Calculations on the reaction HCOOH* → HCOO* + H* on Rh(111) precovered with 3.0 PF3 per nm² (1.01 nm² cell) with r²SCAN+rVV10//rev-vdW-DF2 (remark: the same calculation in rev-vdW-DF2 missed its lab check on clean surfaces' barriers; any barrier to entering the layer is left out; the slab's lower magnetic state isn't used) yield a transition-state energy relative to the gas-phase reactant of -0.58 eV.
Calculations on CH₃OH* → CH₂OH* + H* on Ru(0001) already carrying 2.9 × 10¹⁴ CH₂CHCH₂/cm² (1.02 nm² surface supercell) with optB88-vdW//rev-vdW-DF2 (remark: the same calculation in rev-vdW-DF2 missed its lab check on clean surfaces' barriers; any barrier to entering the layer is left out) yield a transition-state energy relative to the gas-phase reactant of 0.32 eV.
With r²SCAN+rVV10//rev-vdW-DF2, we obtain for the reaction Mo(PhEt)2* → Mo(PhEt)* + PhEt* on Mo(110) precovered with 9.1 O per nm² (1.75 nm² cell, PhEt: ethylbenzene) (remark: the same calculation in rev-vdW-DF2 missed its lab check on clean surfaces' barriers; the path may rise further; any barrier to entering the layer is left out; only an estimate, as no saddle converged) a transition-state energy relative to the gas-phase reactant of -1.21 eV.
Calculations on the reaction Ir(Me-amd)(CO)2* → Ir(CO)2* + Me-amd* on Ir(111) precovered with 11.2 Al per nm² (1.61 nm² cell, Me-amd: N,N'-dimethylacetamidinate) with r²SCAN+rVV10//rev-vdW-DF2 (remark: the same calculation in rev-vdW-DF2 missed its lab check on clean surfaces' barriers; the surface itself rearranges; the search may have missed a lower arrangement of the layer) yield a transition-state energy relative to the gas-phase reactant of -4.51 eV.